Calculated properties

Calculations on the reaction Mo(MeCp)(CO)2(NO) → Mo(MeCp)(CO)(NO)* + CO (Mo(MeCp)(CO)2(NO) = dicarbonyl(methylcyclopentadienyl)(nitrosyl)molybdenum) on H-terminated Si(100)-(2×1), one H per surface dimer atom (1.18 nm² of surface per supercell) with optB88-vdW//r2SCAN+rVV10 (remark: r2SCAN+rVV10 missed its lab check on barriers) yield an activation barrier (from the adsorbed state) of 1.52 eV and a transition-state energy (relative to the separated reactants) of 0.79 eV.
With HSE06-D3(BJ)//r2SCAN+rVV10, we obtain for the etch step (*O)SiF3 + HF(g) → *OH + SiF4(g) (HF breaking the last Si-O back bond; once the site has reacted with 1 HF) on α-quartz SiO2(0001) with 9.7 F per nm² (1.44 nm² cell) (remark: r2SCAN+rVV10 missed its lab check on barriers) an activation barrier (from the adsorbed state) of 1.21 eV, a transition-state energy (relative to the separated reactants) of 0.97 eV and a reverse barrier (from the adsorbed products) of 1.46 eV.
Calculations on the etch step (*GeH)(*Si)2SiF + HF(g) → (*GeH)(*Si)SiF2 + *SiH (HF breaking the Si-Si back bond) on (100) surface of Si₀.₅Ge₀.₅ in the 2×1 reconstruction with one H at each end of every dimer (silicon atom with starting bonds of 1.62 Å to fluorine, 2.35 and 2.36 Å to silicon and 2.46 Å to germanium, losing the 2.36 Å bond, 1.22 nm² simulation cell) with RPBE//r2SCAN+rVV10 (remark: r2SCAN+rVV10 missed its lab check on barriers; one random arrangement of the alloy) yield an activation barrier (from the adsorbed state) of 1.56 eV, a transition-state energy (relative to the separated reactants) of 1.49 eV and a reverse barrier of 1.97 eV.
Calculations on the etch step (*N)2(*NH)SiF + HF(g) → (*N)2SiF2···*NH2 (HF adding across the Si-N back bond (to *NH); biaxially strained by -4%) on β-Si₃N₄(0001) (NH₂: 6.0 nm⁻², NH: 6.0 nm⁻²) (simulation box with 1.38 nm² in-plane area) with HSE06-D3(BJ)//r2SCAN+rVV10 with a CCSD(T) cluster correction (remark: r2SCAN+rVV10 missed its lab check on barriers; a lower path may exist) yield an activation barrier (from the adsorbed state) of 1.58 eV, a transition-state energy (relative to the separated reactants) of 1.15 eV and a reverse barrier of 0.76 eV.